Simulation summary

Q: What does r2SCAN+rVV10 give for single-layer WS2 stacked on polar single-layer CuBiP2S6 (2×2 on 1×1 cells, the polar layer strained to fit) (remark: not checked against measurements)?
A: The biaxial strain in the CuBiP2S6 layer is 1.55 %, the magnitude of the electrostatic potential step across a lone CuBiP2S6 layer on this lattice is 0.278 V and the biaxial strain in the WS2 layer is 0.00 %.